According to DFT-r2SCAN, YRhGe3 in Pmn21 has an atomic volume of 19.3 A^3/atom.